DFT results

Ru2PtAg [R3m] | PET-OMAD-S (machine-learned potential) | lowest zone-center optical phonon frequency (negative if imaginary): 64.72 cm^-1